Computed values

Q: What does LDA give for a sheet of ordered Mo0.5W0.5Se2 (remark: doubtful: it includes the strain energy of another functional's geometry)?
A: The mixing enthalpy ΔH_mix with respect to MoSe2 and WSe2 in the same 2D structure is -1.603 meV/atom.

Q: What does Stillinger-Weber (force field) give for a sheet of ordered Mo0.25W0.75Se2 (remark: doubtful: the cell and its end members may not have kept one structure)?
A: The mixing enthalpy ΔH_mix with respect to MoSe2 and WSe2 in the same 2D structure is 0.248 meV/atom.

Q: What does GFN1-xTB (tight binding) give for a sheet of ordered Mo0.75W0.25Se2 (remark: doubtful: the cell and its end members may not have kept one structure)?
A: The mixing enthalpy ΔH_mix with respect to MoSe2 and WSe2 in the same 2D structure is -0.456 meV/atom.